* C$_{7}$H$_{18}$N$_{2}$ (space group Cmc2$_{1}$): r²SCAN+rVV10 a-axis hole effective mass 1.2 m_e, effective hole mass along the crystallographic c axis 3.8 m_e, hole effective mass along the b axis 16 m_e
* Cs$_{2}$Li$_{2}$CeS$_{4}$ (space group C2/m): r²SCAN+rVV10 m* of holes at 4° from the a-axis 0.94 m_e, hole effective mass along the b axis 1.8 m_e, m* of holes at 4° from the normal to (001) 2.1 m_e
* WOBr$_{4}$ (tungsten oxytetrabromide) (space group I4): r²SCAN+rVV10 hole eff. mass (ab plane) 2.2 m_e, effective hole mass along the crystallographic c axis 10 m_e
* Rb$_{2}$BaHg$_{2}$S$_{4}$ (space group C2/m): r²SCAN+rVV10 effective hole mass along the crystallographic c axis 0.95 m_e, hole effective mass along the b axis 1.2 m_e, m$_{h}$* (⊥ bc plane) 19 m_e
* V$_{2}$Te$_{3}$ (space group C2/m): r²SCAN+rVV10 hole effective mass along the b axis 0.22 m_e, m* of holes at 2° from the a-axis 2.5 m_e, m* of holes at 2° from the normal to (001) 16 m_e
* NaMg$_{4}$V$_{3}$O$_{12}$ (space group I-42d): r2SCAN hole eff. mass (ab plane) 7.1 m_e
* TlGdSe2 (space group R-3m): r²SCAN+rVV10 hole eff. mass (ab plane) 0.49 m_e, effective hole mass along the crystallographic c axis 0.19 m_e
* Ag$_{8}$GeTe$_{6}$ (space group Pmn2$_{1}$): r²SCAN+rVV10 hole effective mass along the b axis 0.55 m_e, effective hole mass along the crystallographic c axis 1.2 m_e, a-axis hole effective mass 1.4 m_e
* NaCdPSe$_{4}$ (space group I-4): r²SCAN+rVV10 hole eff. mass (ab plane) 1.5 m_e, effective hole mass along the crystallographic c axis 4.3 m_e
* AgNb2F12 (space group P-1): r²SCAN+rVV10 m* of holes at 3° from the a-axis 12 m_e
* C$_{7}$H$_{14}$Br$_{2}$O$_{3}$ (space group Pmn2$_{1}$): r²SCAN+rVV10 effective hole mass along the crystallographic c axis 0.73 m_e
* KLi$_{2}$TiCl$_{6}$ (space group P-1): r²SCAN+U+rVV10 [1−10] hole mass 3.9 m_e, hole mass 3° off [110] 34 m_e
* BaSnGeO$_{5}$ (space group C2/c): r2SCAN hole mass 11° off [10−1] 1.5 m_e, hole mass 8° off [101] 4.4 m_e, hole effective mass along the b axis 21 m_e
* KBiCu$_{2}$F$_{8}$ (space group I422): r2SCAN hole eff. mass (ab plane) 6.2 m_e
* SeF (space group P1): r²SCAN+rVV10 m* of holes at 11° from the a-axis 1.1 m_e, hole mass m$_{h}$ at 3° off the b-axis 1.9 m_e, m* of holes at 5° from the normal to (001) 6.6 m_e
* Na$_{6}$Br$_{5}$Cl (space group C2/m): r²SCAN+rVV10 m* of holes at 8° from the a-axis 2.1 m_e, hole effective mass along the b axis 2.6 m_e, m* of holes at 8° from the normal to (001) 4.2 m_e
* Cs$_{5}$Am$_{2}$S$_{4}$ICl$_{8}$ (space group Immm): r²SCAN+rVV10 a-axis hole effective mass 9.6 m_e
* BiMnPa$_{2}$O$_{8}$ (space group I-4): r2SCAN hole eff. mass (ab plane) 1.2 m_e, effective hole mass along the crystallographic c axis 3.8 m_e
* C$_{24}$H$_{22}$I$_{6}$S$_{6}$ (space group P-1): r²SCAN+rVV10 hole mass 13° off [011] 1.2 m_e, m* of holes at 22° from the a-axis 4.6 m_e, hole mass 8° off [11−1] 6.3 m_e
* Ba$_{4}$OSe$_{2}$S (space group Imma): r²SCAN+rVV10 a-axis hole effective mass 0.59 m_e, hole effective mass along the b axis 1.4 m_e, effective hole mass along the crystallographic c axis 3.6 m_e
* perovskite strontium stannate (space group Pnma): r2SCAN effective hole mass along the crystallographic c axis 1.9 m_e, hole effective mass along the b axis 2.0 m_e, a-axis hole effective mass 2.4 m_e
* C$_{7}$H$_{4}$BrNO$_{3}$ (space group P2$_{1}$/c): r²SCAN+rVV10 hole effective mass along the b axis 9.4 m_e, hole mass 15° off [10−1] 30 m_e, hole mass 19° off [101] 33 m_e
* Cs4AuI2Cl (space group P2/m): r²SCAN+rVV10 hole effective mass along the b axis 2.5 m_e, hole mass 9° off [10−1] 2.7 m_e, hole mass 8° off [101] 4.8 m_e
* Ce3FeInS7 (space group P63): r2SCAN effective hole mass along the crystallographic c axis 45 m_e
* Tl₂UI₄F₂ (space group No. 12): r²SCAN+U hole effective mass along the b axis 1.9 m_e, hole mass 17° off [10−1] 2.4 m_e, hole mass 21° off [101] 4.7 m_e
* TlFe2S3 (space group P21/m): r2SCAN hole effective mass at 6 degrees from the crystallographic c direction 1.6 m_e, hole effective mass m$_{h}$* at 6° from the (100) normal 3.0 m_e, hole effective mass along the b axis 3.6 m_e
* FeInNpO$_{6}$ (space group P4$_{2}$nm): r²SCAN+U hole eff. mass (ab plane) 22 m_e
* C6H5N3O2 (space group P212121): r²SCAN+rVV10 a-axis hole effective mass 4.7 m_e, hole effective mass along the b axis 26 m_e
* LaAuOS (space group Cmme): r2SCAN a-axis hole effective mass 0.22 m_e, hole effective mass along the b axis 0.34 m_e, effective hole mass along the crystallographic c axis 1.9 m_e
* Ag3Sc3HfS8 (space group C2/m): r2SCAN m* of holes at 6° from the a-axis 0.52 m_e, m* of holes at 6° from the normal to (001) 1.0 m_e, hole effective mass along the b axis 1.1 m_e
* HTeO$_{3}$ (space group Pna2$_{1}$): r²SCAN+rVV10 effective hole mass along the crystallographic c axis 1.5 m_e, hole effective mass along the b axis 3.0 m_e, a-axis hole effective mass 3.0 m_e
* RbSb$_{2}$Cl$_{7}$ (space group P-1): r²SCAN+rVV10 hole mass 19° off [1−1−1] 2.7 m_e, hole mass m$_{h}$ at 21° off the b-axis 7.4 m_e, m* of holes at 24° from the a-axis 12 m_e